First-principles data

BAs (space group F-43m) doped with Mg to 2.3×10²¹ cm⁻³ (6.25% substitution of B) (periodic dopants in the neutral charge state, lattice vectors of the r2SCAN-relaxed undoped host, spin-orbit effects omitted) was studied in LAK on r²SCAN geometries (remark: not checked against measurements), where its doping shift ΔE_v of the lowest-energy component of the split VB edge equals -1.185 eV, its share of the valence-band-edge spectral weight in the lowest split level equals 19 %, its doping-induced shift of the second-lowest sublevel of the split valence band edge equals 0.434 eV and its VBM spectral weight (second split component from the bottom) equals 76 %.
nitrogen-doped Si3Ge (P-4m2) containing 3.8×10²⁰ cm⁻³ of substitutional N_Ge (3.12% of that sublattice) (ordered alloy, periodic neutral dopants, undoped r2SCAN lattice, site symmetry m, no SOC) was studied in LAK on r²SCAN geometries (remark: not checked against measurements; another form is close in energy, and other methods may prefer it), where its doping-induced shift of the lowest level of the split valence band edge (majority spin) equals -0.039 eV, its spectral weight of the lowest level of the split valence band edge (majority spin) equals 58 %, its ΔE_VBM (doped − undoped, 2nd-lowest sublevel, maj. spin) equals 0.034 eV and its spectral weight of the next-to-lowest majority-spin level formed by the splitting of the top of the valence band equals 36 %.
GaN (P63mc) with P on 6.25% of the N sites (2.7×10²¹ cm⁻³) (periodic array of neutral dopants, at the undoped r2SCAN lattice, no spin-orbit coupling) was studied in TASK on r²SCAN geometries (remark: not checked against measurements; the valence band edge is ill-defined), where its doping shift ΔE_v of the lowest-energy component of the split VB edge equals -0.250 eV, its share of the valence-band-edge spectral weight in the lowest split level equals 54 %, its doping-induced shift of the second-lowest sublevel of the split valence band edge equals 0.837 eV and its VBM spectral weight (second split component from the bottom) equals 39 %.
diamond (Fd-3m structure) in which antimony substitutes for 3.12% of the carbon atoms (5.5×10²¹ impurities per cubic centimeter) (periodic dopants in the neutral charge state, lattice vectors of the r2SCAN-relaxed undoped host, spin-orbit effects omitted) was studied in r²SCAN (remark: not checked against measurements), where its doping shift ΔE_v of the lowest-energy component of the split VB edge equals -2.005 eV, its share of the valence-band-edge spectral weight in the lowest split level equals 11 %, its doping-induced shift of the second-lowest sublevel of the split valence band edge equals 0.254 eV and its VBM spectral weight (second split component from the bottom) equals 81 %.
Within HSE06 on r²SCAN geometries, Zn2SnO4 (P4122) with Ta on 12.5% of the Zn sites (3.1×10²¹ cm⁻³) (periodic array of neutral dopants, site beside 6 O, at the undoped r2SCAN lattice, site symmetry 1, no spin-orbit coupling) (remark: not checked against measurements) is found to have a doping-induced shift of the lowest level of the split valence band edge (majority spin) of -0.234 eV, a spectral weight of the lowest level of the split valence band edge (majority spin) of 11 %, a ΔE_VBM (doped − undoped, 2nd-lowest sublevel, maj. spin) of -0.098 eV, a spectral weight of the next-to-lowest majority-spin level formed by the splitting of the top of the valence band of 7 %, an energy shift on doping of the third-lowest valence-band-edge state, majority spin of -0.046 eV and a third-lowest split VB-edge level spectral weight, majority spin of 44 %.
Zn2SnO4 (P4122) with Mo on 12.5% of the Zn sites (3.1×10²¹ cm⁻³) (periodic array of neutral dopants, site beside 6 O, at the undoped r2SCAN lattice, no spin-orbit coupling) was studied in TASK on r²SCAN geometries (remark: not checked against measurements; the valence band edge is ill-defined), where its ΔE on doping, lowest split VBM level (minority spin) equals -0.123 eV, its spectral weight of the lowest sublevel of the split VB edge for minority spin equals 48 %, its ΔE_VBM (doped − undoped, 2nd-lowest sublevel, minority spin) equals 0.020 eV and its spectral weight of the second-lowest minority-spin level derived from the valence-band edge equals 26 %.
the F-43m AlAs host with cadmium incorporated at 3.12% of the aluminum lattice positions (6.8×10²⁰ cm⁻³) (periodic dopants in the neutral charge state, lattice vectors of the r2SCAN-relaxed undoped host, spin-orbit effects omitted) was studied in LAK on r²SCAN geometries (remark: not checked against measurements), where its doping shift ΔE_v of the lowest-energy component of the split VB edge equals -0.390 eV, its share of the valence-band-edge spectral weight in the lowest split level equals 19 %, its doping-induced shift of the second-lowest sublevel of the split valence band edge equals 0.163 eV and its VBM spectral weight (second split component from the bottom) equals 79 %.
Zn2SnO4 (P4122) with 6.25% Ce substitution for Zn (1.5×10²¹ cm⁻³) (neutral dopants periodically arranged on sites of symmetry 2 with 4-fold oxygen coordination, undoped lattice constants from r2SCAN, SOC omitted) was studied in HSE06 on r²SCAN geometries (remark: not checked against measurements), where its ΔE on doping, lowest split VBM level (minority spin) equals -0.171 eV, its spectral weight of the lowest sublevel of the split VB edge for minority spin equals 21 %, its ΔE_VBM (doped − undoped, 2nd-lowest sublevel, minority spin) equals -0.096 eV, its spectral weight of the second-lowest minority-spin level derived from the valence-band edge equals 17 %, its doping shift of the third-lowest component of the split valence band edge, minority spin equals -0.010 eV and its spectral weight of the third-lowest split valence-band-edge level in the minority-spin channel equals 50 %.
Within TASK on r²SCAN geometries, 7.6×10²⁰ cm⁻³ Pb-doped SiC (polytype 3C, F-43m, Si-site dopant fraction 1.56%) (periodic dopants in the neutral charge state, lattice vectors of the r2SCAN-relaxed undoped host, spin-orbit effects omitted) (remark: not checked against measurements) is found to have a doping shift ΔE_v of the lowest-energy component of the split VB edge of -0.357 eV, a share of the valence-band-edge spectral weight in the lowest split level of 11 %, a doping-induced shift of the second-lowest sublevel of the split valence band edge of 0.045 eV and a VBM spectral weight (second split component from the bottom) of 87 %.
Within r²SCAN, 4H-SiC:Cd (P63mc, [Cd] = 1.3×10²¹ cm⁻³, 2.78% of Si sites) (ordered neutral h-site dopants, 4 C neighbors, undoped-host lattice (r2SCAN), site sym. 3m, w/o SOC) (remark: not checked against measurements; another form is close in energy, and other methods may prefer it; the valence band edge is ill-defined) is found to have a doping-induced shift of the lowest level of the split valence band edge (majority spin) of -0.227 eV, a spectral weight of the lowest level of the split valence band edge (majority spin) of 58 %, a ΔE_VBM (doped − undoped, 2nd-lowest sublevel, maj. spin) of 0.327 eV and a spectral weight of the next-to-lowest majority-spin level formed by the splitting of the top of the valence band of 37 %.
Zn2SnO4 (P4122) with Ti on 12.5% of the Zn sites (3.1×10²¹ cm⁻³) (periodic array of neutral dopants, site beside 6 O, at the undoped r2SCAN lattice, no spin-orbit coupling) was studied in HSE06 on r²SCAN geometries (remark: not checked against measurements; the valence band edge is ill-defined), where its doping-induced shift of the lowest level of the split valence band edge (majority spin) equals -0.143 eV, its spectral weight of the lowest level of the split valence band edge (majority spin) equals 48 %, its ΔE_VBM (doped − undoped, 2nd-lowest sublevel, maj. spin) equals 0.055 eV and its spectral weight of the next-to-lowest majority-spin level formed by the splitting of the top of the valence band equals 24 %.
R3m γ-InSe with 3.12% P_Se (P concentration 5.3×10²⁰ cm⁻³) (layered bulk, q = 0 dopants in a periodic supercell, site adjacent to 3 In on the −z side of its layer, cell fixed at the host r2SCAN+rVV10 lattice, dopant site 3m, spin-orbit coupling not included) was studied in LAK on r²SCAN+rVV10 geometries (remark: not checked against measurements; another form is close in energy, and other methods may prefer it), where its doping shift ΔE_v of the lowest-energy component of the split VB edge equals -0.515 eV, its share of the valence-band-edge spectral weight in the lowest split level equals 9 %, its doping-induced shift of the second-lowest sublevel of the split valence band edge equals 0.134 eV and its VBM spectral weight (second split component from the bottom) equals 90 %.